{"compound": "rhombohedral Ag3 Al2 Cu2", "space_group": "R3m", "system": "nickel dopant on a copper site (Ni(Cu)) (next to 6 Ag and 6 Cu), 1 in 8", "method": "MACE-MPA-0 (machine-learned potential)", "substitution energy [eV]": 0.32}
{"compound": "hexagonal Cl2 I1 Na1", "space_group": "P6_3/mmc", "method": "DFT-r2SCAN", "a [Å]": 4.361, "length of lattice vector c [Å]": 15.59}